First-principles data

SiO2 on the (0001) and (000-1) surfaces of 4H-SiC, Si atom (bonded to 4 C at 1.70 to 1.90 Å; bonded to the added C; 4.0 Å into the 4H-SiC from the interface at the C face (000-1) of 4H-SiC) at interstitial C (charge -2; 5.9 Å into the 4H-SiC from the interface at the C face (000-1) of 4H-SiC) in a stack; r2SCAN ΔSCF on HSE06 geometries (remark: atoms' shifts narrowly missed their lab check; one small model of the interface; includes a wider rearrangement of the stack; atoms move off their sites; the frozen core made Si's shifts 12% too large in test molecules); Si 2p BE shift vs. the same atom without the defect -1.98 eV
nitrided SiO2 on Si(001), Si atom (bonded to 1 H at 1.50 Å, 1 N at 1.75 Å and 2 Si at 2.33 to 2.35 Å; bonded to the added H; 1.3 Å into the Si from the interface) at a regular Si-Si bond with added 2 H (charge 0; 1.3 Å into the Si from the interface) in a stack; HSE06 ΔSCF (remark: atoms' shifts narrowly missed their lab check; one small model of the interface; the frozen core made Si's shifts 12% too large in test molecules); Si 2p BE shift vs. the same atom without the defect -0.01 eV